{"compound": "imidazole adsorbed on Si(100)-(2×1), with one OH and one H on each dimer, and every OH on the same side of the row", "system": "coverage 0.85 per nm², intact", "method": "r²SCAN+rVV10", "Bader charge on the adsorbate (net, positive for electron loss) [e]": 0.07, "E_vac(after adsorption) − E_vac(before adsorption) [eV]": -0.43}
{"compound": "atomic Co adsorbed on Co/Si-terminated CoSi(100) precovered with 13.7 Si per nm²", "system": "1.17 nm² cell", "method": "rev-vdW-DF2", "Bader charge on the adsorbate (net) [e]": -0.49, "adsorption-induced work function change [eV]": 0.00, "harmonic ν_max of the adsorbate [cm^-1]": 247}
{"compound": "substrate-free MoS₂ monolayer with sulfur vacancies on 1/16 of its top-face S sites and adsorbed TaCl₅", "system": "molecular adsorption, coverage 0.72 nm⁻²", "method": "r²SCAN+rVV10", "Bader charge on the adsorbate (net, positive for electron loss) [e]": -0.04, "E_vac(after adsorption) − E_vac(before adsorption) [eV]": -0.03}
{"compound": "BCl₃ on clean β-Si₃N₄(0001)", "system": "molecular adsorption, coverage 0.67 nm⁻²", "method": "r²SCAN+rVV10", "remark": "the surface is metastable, as it has a lower form; at best metastable, as a reacted form is lower in r2SCAN+rVV10", "Bader charge on the adsorbate (net, positive for electron loss) [e]": 0.06, "E_vac(after adsorption) − E_vac(before adsorption) [eV]": -0.60}
{"compound": "trisilylamine adsorbed on hydroxylated wurtzite ZnO(10-10), with 3.0 terminal OH, 3.0 bridging OH and 3.0 H2O per nm²", "system": "molecular adsorption, coverage 0.75 nm⁻²", "method": "r²SCAN+rVV10", "remark": "at best metastable, as a reacted form is lower in r2SCAN+rVV10", "Bader charge on the adsorbate (net, positive for electron loss) [e]": 0.02, "E_vac(after adsorption) − E_vac(before adsorption) [eV]": 0.00}
{"compound": "CCHCH(O)CHC/Ir(111) adsorption system", "method": "rev-vdW-DF2", "Bader charge on the adsorbate (net) [e]": -1.04, "adsorption-induced work function shift Δφ for a surface area of 1.03 nm² per adsorbate [eV]": -0.54, "harmonic ν_max of the adsorbate [cm^-1]": 3042}
{"compound": "CH₃F on unpassivated, bare Rh(111)", "system": "molecular adsorption, coverage 1.01 nm⁻²", "method": "r²SCAN+rVV10", "Bader charge on the adsorbate (net, positive for electron loss) [e]": -0.02, "work function change upon adsorption [eV]": -0.61}
{"compound": "Ru(CH₃)F₄ surface species on a RuAl(100) slab with aluminum termination", "method": "rev-vdW-DF2", "Bader charge on the adsorbate (net) [e]": -2.89, "adsorption-induced work function shift Δφ for a surface area of 1.07 nm² per adsorbate [eV]": 1.33, "harmonic ν_max of the adsorbate [cm^-1]": 3016}
{"compound": "CF on unpassivated, bare Co(0001)", "system": "molecular adsorption, coverage 1.19 nm⁻²", "method": "r²SCAN+rVV10", "Bader charge on the adsorbate (net, positive for electron loss) [e]": -0.56, "work function change upon adsorption [eV]": 0.05, "absolute net spin population of the adsorbate from Hirshfeld analysis [μB]": 0.19}
{"compound": "Ta(NH3)Cp(CO) adsorbed on N-terminated ε-TaN(10-11)", "method": "rev-vdW-DF2", "Bader charge on the adsorbate (net) [e]": -1.19, "adsorption-induced work function shift Δφ for a surface area of 1.12 nm² per adsorbate [eV]": -1.12, "harmonic ν_max of the adsorbate [cm^-1]": 3427}
{"compound": "CCCCC* on Al-terminated θ-CuAl₂(001)", "method": "rev-vdW-DF2", "remark": "the surface itself rearranges", "Bader charge on the adsorbate (net) [e]": -3.48, "adsorption-induced work function shift Δφ for a surface area of 1.46 nm² per adsorbate [eV]": 0.17, "harmonic ν_max of the adsorbate [cm^-1]": 1823}
{"compound": "Zn(acac) adsorbed on Pt(111)", "system": "acac: acetylacetonate", "method": "rev-vdW-DF2", "Bader charge on the adsorbate (net) [e]": 0.57, "adsorption-induced work function shift Δφ for a surface area of 1.29 nm² per adsorbate [eV]": -1.10, "harmonic ν_max of the adsorbate [cm^-1]": 3050}
{"compound": "BF₃ on partially silylated alpha-cristobalite SiO₂(101) with 2.4 OSiMe3 and 2.4 OH per nm²", "system": "molecular adsorption, coverage 0.61 nm⁻²", "method": "r²SCAN+rVV10", "remark": "distant slab atoms move, so it may depend on the cell's size; one of several forms of this termination", "Bader charge on the adsorbate (net, positive for electron loss) [e]": -0.08, "E_vac(after adsorption) − E_vac(before adsorption) [eV]": 0.33}
{"compound": "RuO₃(ads) on N-precovered Ru(0001) with an N areal density of 5.9 × 10^14 cm⁻²", "system": "A = 1.02 nm²", "method": "rev-vdW-DF2", "Bader charge on the adsorbate (net) [e]": -0.83, "adsorption-induced work function change [eV]": 0.29, "harmonic ν_max of the adsorbate [cm^-1]": 939}
{"compound": "TiCl₄ on Ge(100)-(2×1) with each dimer atom capped by a single Cl", "system": "molecular adsorption, coverage 0.78 nm⁻²", "method": "r²SCAN+rVV10", "Bader charge on the adsorbate (net, positive for electron loss) [e]": 0.00, "E_vac(after adsorption) − E_vac(before adsorption) [eV]": 0.05}
{"compound": "Ni(CH3CH(CH3)NC(CH3)NC(CH3)CH3)(iPr-amd) adsorbed on Ni-terminated δ-Ni2Si(100) (axes b < a < c)", "system": "iPr-amd: N,N'-diisopropylacetamidinate", "method": "rev-vdW-DF2", "remark": "some starts fell apart, so it may be short-lived", "Bader charge on the adsorbate (net) [e]": -0.64, "adsorption-induced work function shift Δφ for a surface area of 1.57 nm² per adsorbate [eV]": -1.63, "harmonic ν_max of the adsorbate [cm^-1]": 3055}
{"compound": "AlHBr/Mo(110) adsorption system", "method": "rev-vdW-DF2", "remark": "a bond is so stretched that an adsorbate may be little more than its pieces; some starts fell apart, so it may be short-lived", "Bader charge on the adsorbate (net) [e]": -0.10, "adsorption-induced work function shift Δφ for a surface area of 1.12 nm² per adsorbate [eV]": -0.02, "harmonic ν_max of the adsorbate [cm^-1]": 1848}
{"compound": "Ti(cyclo[CCHCHCHCH])(N(CH3)2)3 adsorbed on N/Ti-terminated TiN(100)", "method": "rev-vdW-DF2", "Bader charge on the adsorbate (net) [e]": -0.88, "adsorption-induced work function shift Δφ for a surface area of 1.34 nm² per adsorbate [eV]": 0.10, "harmonic ν_max of the adsorbate [cm^-1]": 3116}
{"compound": "H2S adsorbed on aminated monoclinic HfO2(001), with 3.8 bridging NH2 and 3.8 bridging OH per nm²", "system": "coverage 0.95 per nm², intact", "method": "r²SCAN+rVV10", "remark": "the surface is metastable, as it has a lower form", "Bader charge on the adsorbate (net, positive for electron loss) [e]": 0.01, "E_vac(after adsorption) − E_vac(before adsorption) [eV]": -0.06}
{"compound": "SiMe3(OMe) adsorbed on hydroxylated α-Al2O3(0001), with 15.3 bridging OH per nm²", "system": "molecular adsorption, coverage 0.73 nm⁻²", "method": "r²SCAN+rVV10", "Bader charge on the adsorbate (net, positive for electron loss) [e]": 0.01, "E_vac(after adsorption) − E_vac(before adsorption) [eV]": -0.22}
{"compound": "WCl₅ adsorbed on unsupported graphene", "system": "molecular adsorption, coverage 0.77 nm⁻²", "method": "r²SCAN+rVV10", "Bader charge on the adsorbate (net, positive for electron loss) [e]": -0.21, "work function change upon adsorption [eV]": 0.77, "absolute net spin population of the adsorbate from Hirshfeld analysis [μB]": 1.19}
{"compound": "Mo₂N(001) slab (β phase, Mo/N termination) with MoNBr₃ adsorbed", "method": "rev-vdW-DF2", "Bader charge on the adsorbate (net) [e]": -1.31, "adsorption-induced work function shift Δφ for a surface area of 1.08 nm² per adsorbate [eV]": 0.48, "harmonic ν_max of the adsorbate [cm^-1]": 832}
{"compound": "Cr(CO)₆ adsorbate on a clean NiSi(010) substrate, space group Pnma (No. 62, standard setting), b shortest", "system": "molecular adsorption, coverage 0.89 nm⁻²", "method": "r²SCAN+rVV10", "remark": "the thin slab distorts; the surface is metastable, as it has a lower form; at best metastable, as a reacted form is lower in r2SCAN+rVV10", "Bader charge on the adsorbate (net, positive for electron loss) [e]": -1.79, "work function change upon adsorption [eV]": 0.42}
{"compound": "SiHOC(CH₃)(CHC(CH₃)(O)) adsorbed on Si-terminated CoSi₂(111)", "method": "rev-vdW-DF2", "Bader charge on the adsorbate (net) [e]": -1.14, "adsorption-induced work function shift Δφ for a surface area of 1.12 nm² per adsorbate [eV]": -0.53, "harmonic ν_max of the adsorbate [cm^-1]": 3031}
{"compound": "VCp2 adsorbed on bare Cu(111)", "system": "coverage 1.14 per nm², intact", "method": "r²SCAN+rVV10", "Bader charge on the adsorbate (net, positive for electron loss) [e]": 0.04, "work function change upon adsorption [eV]": -1.12, "absolute net spin population of the adsorbate from Hirshfeld analysis [μB]": 3.00}
{"compound": "CH₃NCCH on Al/Co-terminated CoAl(110)", "method": "rev-vdW-DF2", "Bader charge on the adsorbate (net) [e]": -1.71, "adsorption-induced work function shift Δφ for a surface area of 0.91 nm² per adsorbate [eV]": -0.79, "harmonic ν_max of the adsorbate [cm^-1]": 3023}
{"compound": "SiHMe3 adsorbed on bare amorphous InGaZnO4", "system": "molecular adsorption, coverage 0.86 nm⁻²", "method": "r²SCAN+rVV10", "remark": "one small patch, and a learned potential made the glass; at best metastable, as a reacted form is lower in r2SCAN+rVV10", "Bader charge on the adsorbate (net, positive for electron loss) [e]": 0.13, "E_vac(after adsorption) − E_vac(before adsorption) [eV]": -0.90}
{"compound": "SiH3(NMe2) adsorbed on bare bixbyite In2O3(111)", "system": "coverage 0.56 per nm², intact", "method": "r²SCAN+rVV10", "remark": "partly dissociated, with a bond stretched by over 18%; at best metastable, as a reacted form is lower in r2SCAN+rVV10", "Bader charge on the adsorbate (net, positive for electron loss) [e]": 0.34, "E_vac(after adsorption) − E_vac(before adsorption) [eV]": -0.16}
{"compound": "clean InP(110) with adsorbed NH₂", "system": "molecular adsorption, coverage 0.68 nm⁻²", "method": "r²SCAN+rVV10", "Bader charge on the adsorbate (net, positive for electron loss) [e]": -0.67, "E_vac(after adsorption) − E_vac(before adsorption) [eV]": -0.30, "absolute net spin population of the adsorbate from Hirshfeld analysis [μB]": 0.01}
{"compound": "Ni(cyclo[CCHCHCHCH]) adsorbed on Al/Ni-terminated NiAl(110) precovered with 1.8 Ni(Cp) per nm²", "system": "A = 1.64 nm²", "method": "rev-vdW-DF2", "Bader charge on the adsorbate (net) [e]": -1.13, "adsorption-induced work function change [eV]": -0.17, "harmonic ν_max of the adsorbate [cm^-1]": 3140}
{"compound": "SiCl* on Si-terminated tetragonal MoSi₂(112) precovered with 7.3 Si*/nm²", "system": "A = 1.24 nm²", "method": "rev-vdW-DF2", "remark": "the surface itself rearranges; the layer rearranges into a lower form than its reference; the search may have missed a lower arrangement of the layer", "Bader charge on the adsorbate (net) [e]": -0.07, "adsorption-induced work function change [eV]": 0.07, "harmonic ν_max of the adsorbate [cm^-1]": 534}
{"compound": "Co(CO)3(NO) adsorbed on hydroxylated monoclinic ZrO2(-111), with 4.5 bridging OH per nm²", "system": "coverage 0.75 per nm², intact", "method": "r²SCAN+rVV10", "Bader charge on the adsorbate (net, positive for electron loss) [e]": -0.03, "E_vac(after adsorption) − E_vac(before adsorption) [eV]": -0.25}